r2SCAN+rVV10 run on one Ti atom on free-standing monolayer 1H-MoS2 with one S vacancy in the top face, under 2% biaxial tensile strain, at its adsorption site for approach from above, sheet supercell of 80 atoms finished: E_HOMO vs. vacuum level on the side with the atom = -5.58 eV, energy of the lowest unoccupied state referenced to the atom-side vacuum level = -4.45 eV
r2SCAN run on ordered Hf0.5Zr0.5O2 (space group Pc), O-site S, on the O sublattice with 2 Hf and 1 Zr neighbours, average bond length 2.11 Å, total magnetization 0 μB for q = +4 and 1 μB for q = +3, in a metastable structure at q = +4 (remark: it has rearranged away from the named sites; one charge is never the lowest (negative U); such barriers missed their lab check, and real ones can be far lower) finished: classical e⁻ capture barrier (CCD curve crossing, q_initial = +4) = 1.11 eV